Computed values

r2SCAN+rVV10 predicts that a polar Pca2_1 Hf0.5Zr0.5O2(001) slab between the O faces of two IrO2(100) electrodes shorted together (6 cation planes thick, ordered alloy, rutile IrO2 strained to fit the film, abrupt single-domain model, polarization counted from cubic fluorite, polarity named as it started, at the interface that the polarization points toward) (remark: not checked against measurements; the film distorted out of its phase; the film reconstructed here) has an areal density of contacts from the film's Zr to the electrode's Ir of 7.6 per nm², a shortest length of contacts from the film's Zr to the electrode's Ir of 2.99 Å and a mean length of contacts from the film's Zr to the electrode's Ir of 3.29 Å.